| formula | space group | system | functional | remark | isotropic ¹¹⁹Sn hyperfine coupling a [MHz] | axial ¹¹⁹Sn hyperfine coupling b (A∥ = a + 2b) [MHz] |
|---|---|---|---|---|---|---|
| rutile SnO₂ | P4₂/mnm, no. 136 | tin-site yttrium (Y(Sn)), charge 0, spin 1/2, about Cs symmetry, nucleus: Sn with 6 O at 1.99 to 2.14 Å, 2.14 Å from the atom with the most spin | hybrid DFT (HSE06) | the isotropic part lacks core polarization | 119 | 4.53 |